DFT results

Q: What does learned potential, on a structure that it relaxed and DFT didn't give for the (010) surface of ZrGeSi [Cmcm] (slab: large)?
A: The MLIP adsorption energy of H (MLIP-relaxed structure, no DFT relaxation) is 0.14 eV, the MLIP adsorption energy of S (MLIP-relaxed structure, no DFT relaxation) is -1.29 eV and the E_ads(H) − E_ads(S) from an MLIP (MLIP-relaxed structure, no DFT relaxation) is 1.44 eV.

Task: estimate the learned potential, on a structure that it relaxed and DFT didn't result for a (103)-oriented SrPd2Si2 surface [I4/mmm, #139].
Answer: MLIP adsorption energy of H (MLIP-relaxed structure, no DFT relaxation) -0.22 eV, adsorption energy of CO predicted by a machine-learned interatomic potential on its own optimized structure, with no DFT optimization -0.48 eV and E_ads(H) − E_ads(CO) (ML potential energies and geometry, not DFT-relaxed) 0.25 eV

Task: estimate the learned potential, on a structure that it relaxed and DFT didn't result for a (0001)-oriented Nb4P2N3 surface [P-3m1, #164] (slab: large).
Answer: MLIP adsorption energy of H (MLIP-relaxed structure, no DFT relaxation) -0.05 eV, adsorption energy of OH predicted by a machine-learned interatomic potential on its own optimized structure, with no DFT optimization -0.13 eV and E_ads(H) − E_ads(OH) (ML potential energies and geometry, not DFT-relaxed) 0.07 eV

Q: What does learned potential, on a structure that it relaxed and DFT didn't give for the (111) surface of Rh2CuTe [Fm-3m] (slab: large)?
A: The MLIP adsorption energy of H (MLIP-relaxed structure, no DFT relaxation) is 0.02 eV, the MLIP adsorption energy of S (MLIP-relaxed structure, no DFT relaxation) is -0.81 eV and the E_ads(H) − E_ads(S) from an MLIP (MLIP-relaxed structure, no DFT relaxation) is 0.82 eV.

Task: estimate the learned potential, on a structure that it relaxed and DFT didn't result for a (100)-oriented rutile niobium dioxide surface (slab: large).
Answer: MLIP adsorption energy of H (MLIP-relaxed structure, no DFT relaxation) 0.56 eV

Q: What does learned potential, on a structure that it relaxed and DFT didn't give for a (001)-oriented Ru3Al2Si2 surface [I4/mmm, #139]?
A: The MLIP adsorption energy of H (MLIP-relaxed structure, no DFT relaxation) is -0.46 eV, the adsorption energy of CO predicted by a machine-learned interatomic potential on its own optimized structure, with no DFT optimization is -1.72 eV and the E_ads(H) − E_ads(CO) (ML potential energies and geometry, not DFT-relaxed) is 1.26 eV.

Task: estimate the learned potential, on a structure that it relaxed and DFT didn't result for the (023) surface of Mo9Zn7Al20 [C2/m].
Answer: MLIP adsorption energy of H (MLIP-relaxed structure, no DFT relaxation) -0.58 eV, MLIP adsorption energy of N (MLIP-relaxed structure, no DFT relaxation) -1.09 eV and E_ads(H) − E_ads(N) from an MLIP (MLIP-relaxed structure, no DFT relaxation) 0.51 eV

Task: estimate the learned potential, on a structure that it relaxed and DFT didn't result for a (001)-oriented ZnHfTe surface [P4/nmm, #129] (slab: large).
Answer: MLIP adsorption energy of H (MLIP-relaxed structure, no DFT relaxation) -0.22 eV, MLIP adsorption energy of S (MLIP-relaxed structure, no DFT relaxation) 0.58 eV and E_ads(H) − E_ads(S) from an MLIP (MLIP-relaxed structure, no DFT relaxation) -0.80 eV

Q: What does learned potential, on a structure that it relaxed and DFT didn't give for the (0001) surface of RuPt [R-3m]?
A: The MLIP adsorption energy of H (MLIP-relaxed structure, no DFT relaxation) is -0.19 eV, the adsorption energy of CO predicted by a machine-learned interatomic potential on its own optimized structure, with no DFT optimization is -1.03 eV and the E_ads(H) − E_ads(CO) (ML potential energies and geometry, not DFT-relaxed) is 0.84 eV.

Task: estimate the learned potential, on a structure that it relaxed and DFT didn't result for a (001)-oriented W2SiB2 surface [Pmmn, #59].
Answer: MLIP adsorption energy of H (MLIP-relaxed structure, no DFT relaxation) -0.12 eV

Task: estimate the learned potential, on a structure that it relaxed and DFT didn't result for a (11-20)-oriented RhPd4HgCd4 surface [R3m, #160].
Answer: MLIP adsorption energy of H (MLIP-relaxed structure, no DFT relaxation) -0.41 eV

Task: estimate the learned potential, on a structure that it relaxed and DFT didn't result for a (001)-oriented Hf3PdSb7 surface [Pnma, #62].
Answer: MLIP adsorption energy of H (MLIP-relaxed structure, no DFT relaxation) -0.42 eV, MLIP adsorption energy of N (MLIP-relaxed structure, no DFT relaxation) -0.57 eV and E_ads(H) − E_ads(N) from an MLIP (MLIP-relaxed structure, no DFT relaxation) 0.14 eV